Calculated properties

r2SCAN+rVV10 predicts that a surface Si atom (bonded to 3 N, and to Cl of the adsorbate; 0.3 Å below the adsorbate-free surface's top heavy atom; one of 3 alike) beside reacted Si2Cl6 (split into Cl4Si2 (on N and Si) and 2 × Cl (on Si)) on β-Si3N4 (0001) surface without adsorbates (θ = 0.67 nm⁻²) (remark: the surface is metastable, as it has a lower form; other products may be lower) has a shortest bond length Si-N of 1.60 Å, a longest bond length Si-N of 1.78 Å and a bond length Si-Cl (to the adsorbate) of 2.15 Å.